DFT results

Task: estimate the r2SCAN with independent particles and HSE06's gap, at long wavelengths result for Hg3SnF6 [Pa-3, cubic].
Answer: long-wave birefringence by independent particles 0.000

Task: estimate the r2SCAN with independent particles and G0W0's gap, at long wavelengths result for BaAlSnH [P3m1, trigonal].
Answer: long-wave birefringence by independent particles 0.481 and long-wave refractive index by independent particles 3.47